DFT results

IrKRb2H6 (Fm-3m); r2SCAN; K/μ: 1.60; longitudinal acoustic velocity: 3.40 km/s; shear wave velocity: 1.99 km/s; average elastic wave velocity v_m: 2.20 km/s; Debye temperature: 262 K; minimum lattice contribution to the thermal conductivity: 0.66 W/(m K)
DyGdS2Br2 (Pmm2); r2SCAN+rVV10; hole effective mass along b: 0.22 m_e; hole effective mass along the a axis: 1.1 m_e
Cu3Na3P2 (R-3m); r2SCAN; volume per atom: 18.3 Å³ per atom
Ga3Rh4MgSr2 (P-4m2); r2SCAN; interband contribution to ε_2 at 0.5 eV: 76; interband contribution to ε_2 at 0.75 eV: 62; interband contribution to ε_2 at 1 eV: 32; interband contribution to ε_2 at 1.25 eV: 27; interband contribution to ε_2 at 1.5 eV: 26; interband contribution to ε_2 at 2 eV: 18
Cu2Sc2Ge3 (Cmcm); r2SCAN; perceptual lightness L*: 77; CIELAB a*: -1; b*: 0.00; CIELAB chroma C*: 1
Ga6AgPd2 (C2/m); r2SCAN; bulk modulus B: 81 GPa
ZrMnBr6 (P-31c); HSE06; magnitude of the largest Mn magnetic moment within atomic spheres: 4.55 μB
AlCoNb (Amm2); r2SCAN; average Bader charge of Nb: 0.69 e; average Bader charge of Co: -1.75 e; average Bader charge of Al: 1.06 e
CdBaOSe (P6_3mc); r2SCAN+rVV10; volume per atom: 25.0 Å³ per atom
PtPd2SrAs (P4/nmm); r2SCAN; real part of the dielectric function at 633 nm: -1.0; ε_2 at 633 nm: 17
CeLi2N2 (P-3m1); r2SCAN; electron density-of-states effective mass: 15 m_e; effective density of states in the conduction band at 300 K: 1.4e+21 cm^-3; splitting between the lowest and second-lowest conduction bands: 0.28 eV; hole effective mass m_h*: 1.1 m_e; m_dh*: 1.7 m_e; valence band effective density of states N_v at 300 K: 5.4e+19 cm^-3
VAgCs2S4 (Fddd); r2SCAN+rVV10 shifted to the HSE06 gap; refractive index n along [100] at λ = 589 nm: 2.50; index of refraction along b at a wavelength of 589 nm: 2.36; refractive index at 589 nm for light polarized along c: 2.32